First-principles data

Within PBEsol+DMFT, orthorhombic Hf2ZrMoSi2 [Fmm2] is found to have a maximum long-time d-shell magnetic moment in the paramagnetic phase of 0.079 μ_B, a highest instantaneous on-site magnetic moment of the d electrons of 1.786 μ_B and a quasiparticle mass renormalization of 1.039. Within PBEsol+DMFT, WC-type MoP (sheared by +1.5% between the [11-20] and [1-100] axes) is found to have a maximum long-time d-shell magnetic moment in the paramagnetic phase of 0.085 μ_B, a highest instantaneous on-site magnetic moment of the d electrons of 1.717 μ_B and a quasiparticle mass renormalization of 1.091. Within PBEsol+DMFT, orthorhombic WRh2 [Cmcm] is found to have a maximum long-time d-shell magnetic moment in the paramagnetic phase of 0.050 μ_B, a highest instantaneous on-site magnetic moment of the d electrons of 1.272 μ_B and a quasiparticle mass renormalization of 1.091. trigonal V4Au2CN [P-3m1] was studied in PBEsol+DMFT, where its maximum long-time d-shell magnetic moment in the paramagnetic phase equals 0.215 μ_B, its highest instantaneous on-site magnetic moment of the d electrons equals 1.854 μ_B and its quasiparticle mass renormalization equals 1.281. NiWO4 [P2/c] was studied in PBEsol+DMFT (remark: not the ground state), where its maximum long-time d-shell magnetic moment in the paramagnetic phase equals 1.852 μ_B and its highest instantaneous on-site magnetic moment of the d electrons equals 1.896 μ_B. Within PBEsol+DMFT, rhombohedral HfZrTiTe6 [R3] is found to have a maximum long-time d-shell magnetic moment in the paramagnetic phase of 0.117 μ_B, a highest instantaneous on-site magnetic moment of the d electrons of 1.527 μ_B and a quasiparticle mass renormalization of 1.079. Within PBEsol+DMFT, tetragonal ScNbAs [P4/nmm] is found to have a maximum long-time d-shell magnetic moment in the paramagnetic phase of 0.054 μ_B, a highest instantaneous on-site magnetic moment of the d electrons of 1.707 μ_B and a quasiparticle mass renormalization of 1.049. tetragonal Sr2CuO4 [I4/mmm] (at 16 GPa) was studied in PBEsol+DMFT, where its maximum long-time d-shell magnetic moment in the paramagnetic phase equals 0.052 μ_B, its highest instantaneous on-site magnetic moment of the d electrons equals 0.946 μ_B and its quasiparticle mass renormalization equals 1.095.